Calculated properties

The (110) surface of HfNbIn (space group I4mm, no. 107) (22.6 Å film) was studied in HSE, where its work function equals 4.5 eV.

Within HSE, the (101) surface of BaAl2Si2 (space group I4/mmm, no. 139) (12.0 Å film) is found to have a work function of 4.2 eV.

Within GGA-PBEsol, a neutral boron vacancy in a sheet of boron monoselenide (36-atom cell) (remark: doubtful) is found to have a work function of 5.1 eV.

Within TASK, the (100) surface of AlB2As3 (space group I-4m2, no. 119) (7.1 Å film) is found to have a work function of 4.5 eV.

Chlorine replacing sulfur (next to 2 Nb and 1 W) in a sheet of NbWS2Te2 (1 in 12) was studied in r²SCAN (remark: doubtful: the cells may differ in a second way, such as a distortion that only some of them made, so their differences needn't come from the stated change), where its work function equals 5.0 eV.

Within HSE, a (100) slab of Fe5Pt5Pd2 (about 12 Å thick (on the ordered crystal's own axes), with Mn for the outermost Fe) is found to have a work function of 4.5 eV.

The (010) surface of Ba5Ca (space group Amm2) (6.4 Å film) was studied in r²SCAN, where its work function equals 2.4 eV.

A (001) slab of titanium diselenide (about 8 Å thick) was studied in GGA-PBEsol, where its work function equals 5.4 eV.

The (10-10) surface of Sc4Rh2CuZn (space group R-3m, no. 166) (6.6 Å film) was studied in WC, where its work function equals 2.9 eV.

The (001) surface of HfNi2Te3 (space group C2/m, no. 12) (7.1 Å film) was studied in r²SCAN, where its work function equals 4.8 eV.

A (001) slab of Y2GeSb (about 8 Å thick (on the ordered crystal's own axes)) was studied in r²SCAN, where its work function equals 3.5 eV.

The (100) surface of Pd5Sn (space group C2/m) (16.5 Å film) was studied in r²SCAN, where its work function equals 4.5 eV.

Within HSEsol, the (10-10) surface of D019 Ti3Sn (space group P6_3/mmc, no. 194) (15.2 Å film) is found to have a work function of 4.4 eV.

Within r²SCAN, the (110) surface of Ti7Mn2 (space group C2/m, no. 12) (11.5 Å film) is found to have a work function of 3.5 eV.

Within r²SCAN, the (11-20) surface of Mn2AuC (space group R-3m) (5.8 Å film) (remark: doubtful) is found to have a work function of 4.1 eV.

The (10-10) surface of LaPdHg (space group P-62m) (20.0 Å film) was studied in r²SCAN, where its work function equals 3.1 eV.